Computed values

Task: estimate the RPA@r²SCAN result for TaRu3 [Pm-3m, No. 221].
Answer: E_form -0.2 eV per atom